| compound | system | method | remark | initial-state In 3d binding-energy shift caused by the defect (one atom 4.1 Å from the defect's centre, the higher in value of 2 sorts there) [eV] | initial-state O 1s binding-energy shift caused by the defect (one atom 4.2 Å from the defect's centre) [eV] | initial-state O 1s binding-energy shift caused by the defect (one atom 4.4 Å from the defect's centre) [eV] | initial-state In 3d binding-energy shift caused by the defect (mean over 2 atoms 4.4 Å from the defect's centre) [eV] |
|---|---|---|---|---|---|---|---|
| Al2O3/InP(001) stack (In-terminated substrate) | In dangling bond (backed by two P and one O) (charge +1; 0.6 Å into the InP from the interface; nearest its centre are In at 0.0 Å, O at 2.1 Å and O at 2.3 Å) in a stack | PBEsol on HSE06 geometries | atoms' shifts narrowly missed their lab check; one small model of the interface; the defect has rebonded away from its first site | 0.45 | 0.36 | 0.22 | 0.26 |